## the reaction Ni(CO)4* → Ni(CO)3* + CO* on Ni-terminated δ-Ni2Si(100) (axes b < a < c) precovered with 3.8 CO per nm², 1.05 nm² cell
optB88-vdW//rev-vdW-DF2 results
remark: the same calculation in rev-vdW-DF2 missed its lab check on clean surfaces' barriers; the layer rearranges into a higher form than its reference, and a lower one may exist; it may split as it lands; only an estimate, as no saddle converged
activation energy from the adsorbed reactant: 0.08 eV

## bare TiN(100) surface, C atom (bonded to 2 H, N and C; C-N 1.48 Å, C-C 1.52 Å; one of 3 alike) of intact adsorbed Hf(NEtMe)4, surface coverage 0.56 nm⁻²
PBEsol ΔSCF on r²SCAN+rVV10 geometries results
remark: not checked against measurements; the hole is probably overscreened in this small cell
core-level C 1s binding-energy shift (relative to C bonded to 2 H, N and C in gaseous Hf(NEtMe)4, after adding the adsorbate-free surface's work function): -1.35 eV

## the aqueous cleavage of the Si-Si bond of Si(SiH3)2F-SiH3 (a cluster model of silicon) by F⁻ with NH4⁺, 3 further explicit waters, etchant at 1 mol/L, its parts already together, associative path
ωB97M-V/SMD//B3LYP-D4 results
remark: this method missed its lab check; no saddle was found, so a constrained structure stands in for it
TS2 electronic energy referenced to the free reactants (Si-Si bond-breaking step): 16.5 kJ mol⁻¹

## bare Ru(0001), Hf atom (bonded to 4 N, and to 2 Ru of the surface) of intact adsorbed Hf(NEt2)4, coverage 0.63 per nm²
PBEsol ΔSCF on r²SCAN+rVV10 geometries results
remark: not checked against measurements; less sure for a transition metal in a compound
core-level Hf 4f7/2 binding-energy shift (relative to Hf bonded to 4 N in gaseous Hf(NEt2)4, after adding the adsorbate-free surface's work function): 0.44 eV

## wurtzite GaN [P63mc], Li on Ga's site next to interstitial F, charge -2, spin 1/2, about Cs symmetry, nucleus: N with 4 Ga at 1.93 to 1.97 Å, 2.76 Å from the atom with the most spin
DD-PBE0 on HSE06 geometries results
a_iso(¹⁴N): 12.8 MHz
axial part b of the ¹⁴N hyperfine interaction (A∥ = a_iso + 2b): 3.75 MHz
¹⁴N nuclear quadrupole coupling constant: 0.19 MHz
atomic spin population (Voronoi partitioning): 0.068 electrons

## Si, complex of substitutional Sn and substitutional Se, total magnetic moment 1 μB for q = +1 and 0 μB for q = 0
HISS results
remark: such values missed their lab check
vertical PL energy, conduction band electron captured by the defect at q = +1: 0.17 eV
vertical excitation energy from the defect level to the CBM, initial charge state 0: 0.21 eV
E_em for hole capture at q = 0 (vertical, if radiative): 1.21 eV
vertical photoionisation energy for hole release from charge state +1: 1.25 eV

## amorphous In-Ga-Zn-O (In:Ga:Zn = 2:3:1), Ga atom (bonded to 4 O; 3.23 Å from the defect) at an O vacancy (charge +2; the missing O was bonded to 2 Ga and 1 Zn; nearest metals Ga at 2.0 Å, Zn at 2.1 Å, Zn at 2.7 Å, Ga at 3.2 Å and Ga at 3.2 Å)
r2SCAN results
remark: not checked against measurements; a learned potential made the glass; includes a lasting rearrangement of the glass; without the cell's charged background, about 0.2 eV higher per unit of positive charge; with the core hole its sign may differ
Ga 1s binding energy shift in the initial-state approximation, relative to the Ga mean in the pristine film: 0.49 eV
initial-state gallium 1s core-electron binding energy minus that of the same atom without the defect: 0.26 eV

## rutile TiO₂, substitutional Ir impurity at the Ti site, charge +2, spin 3/2, about D2h symmetry, nucleus: O with 1 Ir at 1.90 Å and 2 Ti at 2.06 Å, 1.9 Å from the atom with the most spin, mean of 4 alike
r²SCAN on HSE06 geometries results
¹⁷O quadrupolar coupling constant C_Q: -3.69 MHz
atomic spin population (Voronoi partitioning): 0.261 electrons

## CH₂CNH on Al/Cu-terminated η2-CuAl(001) (axis setting b < c < a)
r²SCAN+rVV10//rev-vdW-DF2 results
remark: the same calculation in rev-vdW-DF2 missed its lab check on binding energies
harmonic free energy of adsorption at 10 Pa and 200 °C: -1.46 eV
harmonic free energy of adsorption at 10 Pa and 300 °C: -1.17 eV
harmonic free energy of adsorption at 10 Pa and 400 °C: -0.89 eV

## TS1 of Si(NHSiH₃)(NH₂)₂-NH₂ + H2O (silicon nitride cluster model, Si–N cleavage, NH₃-assisted, aq.), 3 further explicit waters, etchant at 1 mol/L, associative path; at this point: Si-O forms and H transfer
B3LYP-D4/C-PCM results
Si(central)–N(leaving) bond length: 1.764 angstrom
imaginary-mode frequency ν_i (magnitude): 745 cm^-1
forming Si–O bond distance: 2.018 angstrom
forming bond–leaving group bond angle: 85 °

## HfAu₃ [Pmmn], in the setting with a < b
r2SCAN results
remark: not checked against measurements
Hf s contribution to the projected density of states at the Fermi level: 3 %
PDOS_Hf-p(E_F)/ΣPDOS(E_F): 3 %
Hf d-state weight in the summed PDOS at E_F: 56 %
Au s contribution to the projected density of states at the Fermi level: 7 %
PDOS_Au-p(E_F)/ΣPDOS(E_F): 15 %
Au d-state weight in the summed PDOS at E_F: 16 %

## the reaction SiCl2I* → SiClI* + Cl* on Co/Si-terminated CoSi2(110)
r²SCAN+rVV10//rev-vdW-DF2 results
remark: not checked against measurements
ΔE_rxn (species adsorbed separately): 0.05 eV

## the reaction SiH3Cl* → SiH2Cl* + H* on Si-terminated tetragonal WSi2(112) precovered with 16.9 F per nm², 1.24 nm² cell
harmonic transition-state theory on rev-vdW-DF2 results
remark: this method missed its lab check on clean surfaces' barriers; the surface itself rearranges; the layer has a lower arrangement that the search missed; the barrier may be too high, as the path starts above the reactants' lowest state; the layer rearranges into a higher form than its reference, and a lower one may exist; may include a further rebuilding of the surface
log10 of the forward rate constant in s⁻¹ at 200 °C: -14.6
log10 of the forward rate constant in s⁻¹ at 300 °C: -10.1
log10 of the forward rate constant in s⁻¹ at 400 °C: -7.0

## GeSe glass, reaction Ge-Ge + H2S → Ge-SH + H-Ge of one molecule with one Ge-Ge bond, for one 2.72 Å bond taken as typical, between an attacked Ge with 2 Se and 1 Ge nearest neighbours and a leaving Ge with 2 Se and 2 Ge at 114°, 115° and 127° to the bond
PBE0-D3(BJ) on r²SCAN+rVV10 geometries results
remark: a learned potential made the glass
calculated supercell bandgap at the Γ point prior to insertion of the molecule: 1.99 eV
calculated reactant-state energy gap of the cell at the Gamma point (molecule alongside): 2.04 eV
calculated E_LUMO − E_HOMO at Γ for the TS cell: 2.02 eV
calculated band gap E_g of the simulation cell (Γ point, product): 2.08 eV

## monoclinic ZrO₂ [P2₁/c], complex of a missing O atom and a substitutional Nb impurity at the Zr site, charge -1, spin 1, on the O site with 4 Zr at a mean 2.21 Å, about C1 symmetry, nucleus: Zr with 6 O at 2.01 to 2.32 Å, 3.3 Å from the atom with the most spin
DD-PBE0 on HSE06 geometries results
remark: not checked against measurements
⁹¹Zr quadrupole coupling constant C_Q: -25.9 MHz

## the gas-phase abstraction Rh(MeCp)(chd) + NH2 → Rh(cyclo[CH2CHCHCHCHCH])(MeCp) + NH3, chd: 1,3-cyclohexadiene
ωB97X-D3(BJ) results
S(TS) − S(separated reactants) at 298 K and 1 bar on the doublet spin surface: -143.9 J/(mol K)
ZPE(TS) − ΣZPE(isolated reactants) for the doublet path: 1.7 kJ mol⁻¹

## NiCl₂ on the Ni/Si-terminated (111) surface of NiSi at an initial CH₃ coverage of 5.2 nm⁻², A = 1.16 nm²
optB88-vdW//rev-vdW-DF2 results
remark: the same calculation in rev-vdW-DF2 missed its lab check on clean surfaces; the layer rearranges into a higher form than its reference, and a lower one may exist; it may split as it lands
ΔE_ads (negative for stable adsorption): -3.12 eV
weakening of adsorption relative to the clean surface (positive if weaker): 0.91 eV

## ZnTe [F4̄3m], H interstitial at the perfect screw (0°) dislocation, b = 1/2⟨110⟩, line direction ⟨110⟩, lowest-energy core structure found, one defect per 17.3 Å of line
HSE06 on r²SCAN geometries results
remark: the same calculation in r2SCAN missed its lab check in Si
defect–dislocation interaction energy, attraction counted as positive, Fermi energy 0.13 eV above the valence band edge: 0.92 eV
defect–dislocation interaction energy, attraction counted as positive, Fermi energy 1.84 eV above the valence band edge: 1.50 eV

## sapphire (Al₂O₃), substitutional Pt impurity at the Al site, total magnetic moment 2 μB for q = -1 and 1 μB for q = -2
DD-r²SCAN results
remark: one charge is never the lowest (negative U); such values missed their lab check
vertical PL energy, conduction band electron captured by the defect at q = -1: 1.03 eV
vertical excitation energy from the defect level to the CBM, initial charge state -2: 5.24 eV
E_em for hole capture at q = -2 (vertical, if radiative): 4.90 eV
vertical photoionisation energy for hole release from charge state -1: 9.12 eV

## m-HfO₂, complex of a missing O atom and a substitutional Ba impurity at the Hf site, charge -1, spin 1/2, on the O site with 3 Hf at a mean 2.08 Å, about C1 symmetry, nucleus: O with 3 Hf at 2.06 to 2.17 Å, 3.71 Å from the atom with the most spin
DD-PBE0 on HSE06 geometries results
isotropic part of the ¹⁷O hyperfine tensor: -7.67 MHz
electron–nuclear dipolar coupling constant T for ¹⁷O (A∥ = A_iso + 2T): -1.29 MHz
¹⁷O quadrupolar coupling constant C_Q: 1.75 MHz
atomic spin population (Voronoi partitioning): 0.035 electrons

## ZrSiO4 [I41/amd], Mo on Si's site
HSE06 results
remark: less sure for a partly filled d or f shell; a charge may not be stable; the carriers may be the host's own; the host's gap may be too narrow
(-/3-) level relative to the valence band maximum: 6.20 eV
(-/3-) level's depth below the conduction band minimum: 0.26 eV
(3-/4-) level relative to the valence band maximum: 6.30 eV
(3-/4-) level's depth below the conduction band minimum: 0.16 eV

## bare Co(0001), surface Co atom (bonded to 9 Co, and to I and Hf of the adsorbate; level with the adsorbate-free surface's top heavy atom; one of 2 alike) beside intact adsorbed HfI4, coverage 1.19 per nm²
r²SCAN ΔSCF on r²SCAN+rVV10 geometries results
remark: its lab check passed, but had no case like this; about the mean of a spin-split line
Co 2p3/2 core-level shift with respect to the substrate line: -0.11 eV
Co 2p3/2 CLS in the initial-state approximation, relative to the substrate peak: -0.13 eV
Co 2p3/2 core-level shift from the substrate line (final-state part only): 0.02 eV

## gaseous Sb(SMe)3, name: tris(methanethiolato)antimony
binary-encounter-Bethe (BEB) theory on G0W0 levels//ωB97X-D3(BJ) results
remark: not checked against measurements
total EI cross section (10 eV): 0.869 Å²
total EI cross section (12 eV): 2.99 Å²
total EI cross section (15 eV): 6.73 Å²
total EI cross section (20 eV): 13.2 Å²
total EI cross section (30 eV): 21.5 Å²
total EI cross section (50 eV): 26.8 Å²

## zinc-blende GaAs [F-43m], S on As's site next to a vacancy of Ga, in its lowest form at each charge
DD-r²SCAN results
remark: the spin is unsure
Ω_rel at q = 0: -14.0 Å³
rate of change of formation energy with (001) in-plane biaxial tensile strain at charge 0: 75 meV/%
dE_f/dε for uniaxial stress ∥ [110] (ε > 0 in tension, q = 0, min. over orientations): 5 meV/%
rate of change of the formation energy with uniaxial-stress tensile strain along [110], q = 0, highest value over orientations: 69 meV/%

## reactant complex of the gas-phase ligand exchange AlH(CH3)2 + Si(CH3)3(N(CH3)2) → Al(N(CH3)2)(CH3)2 + SiH(CH3)3, singlet spin state
PBE0-D3(BJ)//ωB97X-D3(BJ) results
remark: not checked against measurements
enthalpy change from the free reactants at 298 K: -107.5 kJ mol⁻¹

## Pd_i in amorphous Ir₄₅Ta₅₅, initially placed in the largest voids and relaxed, averaged over sites
PBEsol on r²SCAN geometries results
remark: the same calculation in r2SCAN missed its lab check; a learned potential made the glass; single hops understate the barrier to diffusion
lowest barrier for a single hop: 1.57 eV

## Na interstitial near the SiO₂/Si₃N₄ interface, distance to interface 2 = 4.4 Å, in a-Si₃N₄, CN(N) = 4 at q = +1, CN(N) = 4 at q = -1
HISS results
remark: one site in one model; shallow levels aren't counted
lowest-formation-energy charge state with the Fermi level at the valence band edge of amorphous Si₃N₄: 1 e
stable charge state with the Fermi level at the conduction band minimum of a-Si₃N₄: -1 e

## AlN, complex of a substitutional Ge impurity at the Al site and a substitutional Be impurity at the Al site, most stable geometry for each charge state
HSE06 results
remark: the pair may not be bound; its two charges lie on unlike sites or axes; not checked against measurements
(0/2-) level relative to the valence band maximum: 5.24 eV
pressure coefficient of the (0/-2) transition level relative to the valence band maximum: 30 meV/GPa
shift per unit pressure of the (0/-2) trap depth measured from the conduction band edge, E_C − E_T: 14 meV/GPa

## alpha-quartz SiO2 [P3221], Mg on Si's site next to P on Si's site, net spin 1 μB at charge 0 and 0 μB at charge -1
r2SCAN results
remark: such barriers missed their lab check, and real ones can be far lower
Marcus-theory energy barrier to hole capture, initial charge -1: 0.25 eV

## amorphous In-Ga-Zn oxide (In:Ga:Zn = 1:3:2), O atom (bonded to 1 In, 1 Ga and 1 Zn; 2.74 Å from the defect) (the lower in shift of 2 such) at an O vacancy (charge +2; the missing O was bonded to 2 Ga and 1 Zn; nearest metals Ga at 2.0 Å, Zn at 2.2 Å, Ga at 2.2 Å, Ga at 2.9 Å and Ga at 2.9 Å)
r2SCAN results
remark: not checked against measurements; a learned potential made the glass; without the cell's charged background, about 0.2 eV higher per unit of positive charge; with the core hole its sign may differ
O 1s binding energy shift in the initial-state approximation, relative to the O mean in the pristine film: -0.06 eV
initial-state oxygen 1s core-electron binding energy minus that of the same atom without the defect: 0.40 eV

## the gas-phase protolysis Si(CH3)3(N(CH3)2) + PH3 → CH3Si(CH3)2PH2 + HN(CH3)2
ωB97M-V//ωB97X-D3(BJ) results
Eckart-barrier tunneling enhancement factor at the highest saddle point at 100 °C: 1
Eckart-barrier tunneling enhancement factor at the highest saddle point at 200 °C: 1
Eckart-barrier tunneling enhancement factor at the highest saddle point at 300 °C: 1
Eckart-barrier tunneling enhancement factor at the highest saddle point at 400 °C: 1

## Zr–O bond cleavage in Zr(OH)₃-OZr(OH)₃ (a cluster model of ZrO₂) by H₃PO₄ in aqueous solution, 4 additional explicit water molecules, 1 M etchant, pathway in which the metal first binds the incoming group
r²SCAN-D4/SMD//B3LYP-D4 results
remark: this method missed its lab check; the change with temperature is unreliable; a lower path may exist; the metal has fewer neighbors than in many solids, so may react far more easily than its film; the metal may hold too few waters; ωB97M-V's barriers on metals are below measured ones; forms with a further bridge, which can be much lower, were left out
log10 of the per-bond transition state theory rate in s⁻¹ at 80 °C in 1 M etchant: 4.5
log10 of the per-bond transition state theory rate in s⁻¹ at 160 °C in 1 M etchant: 6.0